Simulation summary

formula & space group & functional & result \\
\hline
NaTl2Al3F12 & No. 166 & r²SCAN & CBM effective mass 1.60 m_e \\
CdNpMoO6 & No. 102 & r2SCAN+U & absolute local spin moment on Np including SOC 1.25 Bohr magnetons; absolute local spin moment on Mo including SOC 1.01 Bohr magnetons; spin contribution to the total magnetic moment with SOC 2.93 μB per formula unit \\